Simulation summary

Compound; Space group; Method; Remark; ΔH_mix relative to Ca4InBi (P4mm) and Sr4InBi (P4mm) [meV atom⁻¹]
Sr3Ca5In2Bi2; Fmm2; PBE+SOC; doubtful: it includes the strain energy of another functional's geometry; -18.98